Computed values

| Formula | Space group | Method | Result |
|---|---|---|---|
| monoclinic In<sub>7</sub>Sn<sub>4</sub>Bi | C2/m, #12 | r2SCAN meta-GGA | orbital-resolved DOS at E<sub>F</sub> for In 5s (eV⁻¹ per In atom) 0.079; orbital-resolved DOS at E<sub>F</sub> for In 5p (eV⁻¹ per In atom) 0.33; orbital-resolved DOS at E<sub>F</sub> for Sn 5s (eV⁻¹ per Sn atom) 0.057; orbital-resolved DOS at E<sub>F</sub> for Sn 5p (eV⁻¹ per Sn atom) 0.45; orbital-resolved DOS at E<sub>F</sub> for Bi 6s (eV⁻¹ per Bi atom) 0.038; orbital-resolved DOS at E<sub>F</sub> for Bi 6p (eV⁻¹ per Bi atom) 0.44 |
| triclinic C<sub>8</sub>H<sub>8</sub>INO<sub>4</sub>S | P-1, #2 | HSE06 hybrid DFT | calculated E<sub>gap</sub> 4.45 eV |
| monoclinic Y<sub>2</sub>NiSi<sub>2</sub> | C2/m, #12 | r2SCAN meta-GGA | elastic modulus c<sub>44</sub> 77.8 GPa; elastic modulus c<sub>55</sub> 60.4 GPa; elastic modulus c<sub>66</sub> 76.1 GPa; elastic modulus c<sub>15</sub> -9.5 GPa; elastic modulus c<sub>25</sub> 4.5 GPa; elastic modulus c<sub>35</sub> 1.9 GPa |
| tetragonal Sc<sub>5</sub>Pd<sub>4</sub>Zn | P4/mmm, #123 | r2SCAN meta-GGA | number of 3d electrons per scandium atom in filled states 1.8; normalized first moment of the occupied Sc 3d projected density of states about E<sub>F</sub> -2.26 eV; number of 4d electrons per palladium atom in filled states 9.3; normalized first moment of the occupied Pd 4d projected density of states about E<sub>F</sub> -3.73 eV; number of 3d electrons per zinc atom in filled states 9.9; normalized first moment of the occupied Zn 3d projected density of states about E<sub>F</sub> -7.32 eV |
| rhombohedral Fe<sub>2</sub>ScTiO<sub>6</sub> | R3, #146 | r2SCAN+U | saturation magnetic polarisation J<sub>s</sub> 0.11 T |
| tetragonal Ce<sub>2</sub>NiGa<sub>10</sub> | I4/mmm, #139 | r2SCAN meta-GGA | magnetization M 0.00 μB per atom |
| cubic Pb<sub>2</sub>EuAl<sub>3</sub>O<sub>8</sub> | Pn-3m, #224 | r2SCAN meta-GGA | bulk/shear modulus ratio 2.11; speed of sound (longitudinal) 5.29 km/s; transverse speed of sound 2.85 km/s; average acoustic velocity 3.18 km/s; Θ<sub>D</sub> 382 K; minimum phonon thermal conductivity 0.99 W m⁻¹ K⁻¹ |
| rhombohedral YSc<sub>2</sub>MgPd<sub>4</sub> | R-3m, #166 | r2SCAN meta-GGA | average partial charge on yttrium by Bader partitioning 1.67 e; average partial charge on scandium by Bader partitioning 1.59 e; average partial charge on magnesium by Bader partitioning 1.56 e; average partial charge on palladium by Bader partitioning -1.60 e |